Compound	Symmetry	Theory	Remark	ΔE$_f$ [eV/atom]
YSc2Al2N5	I4/mmm	optB86b-vdW	doubtful: it includes the strain energy of another functional's geometry	-1.57